Calculated properties

formula	symmetry	method	calculated band gap [eV]
gallium aluminum phosphide Ga$_3$AlP$_4$	I$\bar{4}$2m	DD-RSH-CAM with spin-orbit coupling	2.3
LiInTeS	I2$_1$2$_1$2$_1$	DFT-HSE06	2.5
ZrGe2O6	P-31m	DFT-HSE06	5.3
CdC$_4$O$_4$	I4/mcm	DFT-r2SCAN	1.2
Sc2SnSb	Cmcm	DFT-r2SCAN	0.0
monazite-type strontium selenate	-	r2SCAN+rVV10	4.7
orthorhombic strontium cerate	-	DFT-HSE06	4.2
AlVMoO7	Pnma	r2SCAN+U	2.7